Computed values

Crystal; System; Functional; Remark; Fermi energy, from the orthorhombic Hf0.5Zr0.5O2 VBM, at which charge states +3 and +2 are equally stable [eV]; Fermi energy, from the orthorhombic Hf0.5Zr0.5O2 VBM, at which charge states +2 and +1 are equally stable [eV]; Fermi energy, from the orthorhombic Hf0.5Zr0.5O2 VBM, at which charge states +1 and 0 are equally stable [eV]
O vacancy with added N near the interface of orthorhombic Hf0.5Zr0.5O2(100) on amorphous SiO2; 0.3 Å deep in the o-phase Hf0.5Zr0.5O2, relative to interface 1; TASK; "one site in one model; a metastable level in HSE06; includes a wider rearrangement of the stack; the same calculation in HSE06 missed its lab check"; 2.21; 1.50; 1.01